DFT results

compound	case	method	result
the transition state of the gas-phase ligand exchange SnCl2 + SiH2I2 → SnClI + SiH2ClI	singlet path	ωB97X-D3(BJ)	interatomic distance R(Sn-Cl) of the cleaving bond 2.60 Å; bond order (Mayer) of the Sn–Cl bond undergoing cleavage 0.51; interatomic distance R(Si-I) of the cleaving bond 2.73 Å; bond order (Mayer) of the Si–I bond undergoing cleavage 0.64; length of the developing tin–iodine bond 2.82 Å; Sn–I Mayer bond order (forming bond) 0.70
the transition state of the gas-phase protolysis SnHCl + H2 → SnH2 + HCl	singlet path	ωB97X-D3(BJ)	interatomic distance R(Sn-Cl) of the cleaving bond 2.74 Å; bond order (Mayer) of the Sn–Cl bond undergoing cleavage 0.44; H···H distance (breaking bond) 1.21 Å; Mayer bond index of the cleaving H–H bond 0.26; length of the developing tin–hydrogen bond 1.88 Å; Sn–H Mayer bond order (forming bond) 0.64
first-order saddle point on the gas-phase ligand-exchange pathway from SnH2Cl2 + AlH3 to SnH3Cl + AlH2Cl	singlet-state reaction	ωB97X-D3(BJ)	interatomic distance R(Sn-Cl) of the cleaving bond 2.65 Å; bond order (Mayer) of the Sn–Cl bond undergoing cleavage 0.44; interatomic distance R(Al-H) of the cleaving bond 1.72 Å; bond order (Mayer) of the Al–H bond undergoing cleavage 0.44; length of the developing tin–hydrogen bond 1.90 Å; Sn–H Mayer bond order (forming bond) 0.47